[HISS] Ti₅Ru₄Cu(101) surface (P4/m), slab thickness = 11.1 Å: work function Φ = 3.34 eV
[HSE06] Sc₅Te₃ (P6₃/mcm): ΔEf = -0.92 eV/atom
[r2SCAN] fluorite-type PtSn₂, Co_Sn center, 1 out of 16: DOS within ~0.4 eV of EF = 0.432 states/eV per atom, spin polarisation near the Fermi level = -30.25 %, net μ_spin per cell = 2.66 Bohr magnetons, largest local magnetic moment (spin contribution) = 2.184 Bohr magnetons
[r2SCAN] Sc6Se2S3 (C2/m), (010) surface, 5.5 Å film: DOS within ~0.2 eV of EF = 0.861 states/eV per atom
[HSE06] W₃P₂N (R32) (remark: doubtful: it includes the strain energy of another functional's geometry): WN–WP mixing energy (P6̄m2 endmembers as reference) = 255.5 meV/atom
[PBEsol] CaNi₄Au₈ (C2/m), neutral Auᵢ center, 26-atom supercell (remark: doubtful: a label or description may not fit the structure that was computed): DOS within ~0.4 eV of EF = 0.687 states/eV per atom
[MS1] Cr (chromium) (Im3̄m), (311)-oriented surface, slab thickness = 3.8 Å (remark: doubtful): work function Φ = 3.93 eV [experimental value: Cr (Im-3m): work function = 4.5 eV (approximate)]
[PBEsol] CrMnAl (I4mm), (100) surface, 7.1 Å film (remark: doubtful): work function Φ = 3.95 eV